Calculated properties

1. TaPt3S2Se6 (space group Pm, No. 6), Sb substituting for S (Sb_S) (next to 2 Pt and 1 Ta), 1 of 6 replaced: DFT-PBE (remark: doubtful: it includes the strain energy of another functional's geometry) substitution energy 1.01 eV